The neutral C interstitial (C_{i}) in tetragonal WCrCo2 (P4/mmm, #123) (cell size N_atoms = 32) was studied in HISS, where its D(E) averaged from about 0.4 eV below to about 0.4 eV above EF equals 0.287 states/eV per atom.